First-principles data

With DFT (r2SCAN), we obtain for Ca2Mg3CdP4 (space group P-3m1) a bulk elastic modulus of 62 GPa.
Calculations on monoclinic F8MnTi (space group C2/m, monoclinic) with r2SCAN+rVV10 yield a bulk elastic modulus of 35 GPa.
With DFT (r2SCAN), we obtain for orthorhombic La3Ni (space group Pnma, orthorhombic) a bulk elastic modulus of 24 GPa.
With DFT (r2SCAN), we obtain for Ta4C3 (space group R3m) a bulk elastic modulus of 299 GPa.
With DFT (r2SCAN), we obtain for orthorhombic AsEuMn2N (space group Cmcm, orthorhombic) a bulk elastic modulus of 75 GPa.
Calculations on tetragonal Nb3Rh (space group P4/mmm, tetragonal) with DFT (r2SCAN) yield a bulk elastic modulus of 201 GPa.
Calculations on CoRuAlSi (space group P4mm) with DFT (r2SCAN) yield a bulk elastic modulus of 231 GPa.
Calculations on orthorhombic Ba2Ni2SbSn3 (space group Pmma, orthorhombic) with DFT (r2SCAN) yield a bulk elastic modulus of 58 GPa.
With DFT (r2SCAN), we obtain for hexagonal lanthanum dialuminide (LaAl2) (space group P6/mmm, hexagonal) a bulk elastic modulus of 63 GPa. In the lab, LaAl2 (Fd-3m) shows a bulk modulus of 69 GPa.
Calculations on monoclinic Cl2O7Sm2Ta2 (space group C2/m, monoclinic) with DFT (r2SCAN) yield a bulk elastic modulus of 142 GPa.
Calculations on tetragonal O6Pb2Sn (space group P42/mnm, tetragonal) with DFT (r2SCAN) yield a bulk elastic modulus of 160 GPa.
With DFT (r2SCAN), we obtain for orthorhombic B4HfNb3Re2 (space group Amm2, orthorhombic) a bulk elastic modulus of 286 GPa.
Calculations on tetragonal NaRhSn (space group P4/nmm, tetragonal) with DFT (r2SCAN) yield a bulk elastic modulus of 41 GPa.
With DFT (r2SCAN), we obtain for hexagonal KN12Si6TiW2 (space group P-62m, hexagonal) a bulk elastic modulus of 113 GPa.
Calculations on delafossite CuLaO2 with DFT (r2SCAN) yield a bulk elastic modulus of 108 GPa. Experimentally, it has a bulk modulus of 154 GPa (delafossite, rhombohedral, powder, high-pressure XRD).
With DFT (r2SCAN), we obtain for InGa2AlO6 (space group Pbcn) a bulk elastic modulus of 173 GPa.
Calculations on MgZn3As4 (space group P21) with r2SCAN+rVV10 yield a bulk elastic modulus of 69 GPa.
With DFT (r2SCAN), we obtain for tetragonal PbPt2Sm5 (space group I4/mcm, tetragonal) a bulk elastic modulus of 62 GPa.
With DFT (r2SCAN), we obtain for hexagonal yttrium dialuminide (YAl2) (space group P6/mmm, hexagonal) a bulk elastic modulus of 78 GPa. Experiment gives YAl2 (Fd-3m) a bulk modulus of 80 GPa.
With r2SCAN+rVV10, we obtain for tetragonal Be2GeTe4 (space group I-42m, tetragonal) a bulk elastic modulus of 43 GPa.
Calculations on trigonal ScTe4Zn2 (space group P-3m1, trigonal) with r2SCAN+rVV10 yield a bulk elastic modulus of 39 GPa.
With r2SCAN+rVV10, we obtain for tetragonal Cu2Ga3Na (space group P4/nmm, tetragonal) a bulk elastic modulus of 27 GPa.
With r2SCAN+U, we obtain for trigonal Lu2MoO6 (space group P321, trigonal) a bulk elastic modulus of 128 GPa.
With DFT (r2SCAN), we obtain for Sc2TiN3 (space group I4/mmm) a bulk elastic modulus of 235 GPa.